Simulation summary

We ran HSE06 on a pair made of Ga substituting for Al and Mg substituting for Al in sapphire (aluminum oxide) (charge +2, spin 3/2, about C1 symmetry, nucleus: O with 3 Al at 1.90 to 1.99 Å, 2.69 Å from the atom with the most spin, the lower in isotropic coupling's size of 2 such) and found that its p-orbital spin population in the atom's PAW sphere is 0.656 electrons.
When F on N's site next to Mg on Ga's site in wurtzite GaN (space group P63mc) (charge 0, spin 1/2, about C1 symmetry, nucleus: N with 4 Ga at 1.94 to 1.95 Å, 1.95 Å from the atom with the most spin) is calculated with HSE06 (remark: this charge is never the stable one), the p-orbital spin population in the atom's PAW sphere is 0.037 electrons.
We ran HSE06 on vanadium substituting for Si in disilicon dinitride oxide (Si2N2O) (space group Cmc21, orthorhombic) (charge 0, spin 1/2, about C1 symmetry, nucleus: O with 1 Si at 1.62 Å and 1 V at 1.75 Å, 1.75 Å from the atom with the most spin) and found that its p-orbital spin population in the atom's PAW sphere is -0.006 electrons.
We ran HSE06 on C on O's site next to Zr on Hf's site in HfO2 (space group Pca21) (charge +1, spin 1/2, on the O site with 4 Hf at a mean 2.18 Å, about C1 symmetry, nucleus: O with 2 Hf at 2.03 to 2.08 Å and 1 Zr at 2.24 Å, 2.56 Å from the atom with the most spin) (remark: the electron may be partly the host's own) and found that its p-orbital spin population in the atom's PAW sphere is 0.029 electrons.
When Al substituting for Y in cubic yttria (charge +1, spin 1/2, on the Y site with 6 O at a mean 2.28 Å, about C1 symmetry, nucleus: O with 1 Al at 1.88 Å and 3 Y at 2.40 to 2.54 Å, 2.96 Å from the atom with the most spin) is calculated with HSE06, the p-orbital spin population in the atom's PAW sphere is 0.029 electrons.
When a pair made of C substituting for N and Mg substituting for B in hexagonal boron nitride (at the measured lattice, charge +1, spin 1/2, about Cs symmetry, nucleus: N with 2 B at 1.44 Å and 1 Mg at 2.01 Å, with the most spin, mean of 2 alike) is calculated with HSE06, the p-orbital spin population in the atom's PAW sphere is 0.342 electrons.
When a pair made of Ca substituting for Ga and a missing O atom in β-gallium(III) oxide (charge +3, spin 1, on the Ga site with 4 O at a mean 1.84 Å and the O site with 3 Ga at a mean 1.91 Å, about C1 symmetry, nucleus: O with 3 Ga at 1.84 to 1.98 Å, 2.55 Å from the atom with the most spin) is calculated with HSE06, the p-orbital spin population in the atom's PAW sphere is 0.107 electrons.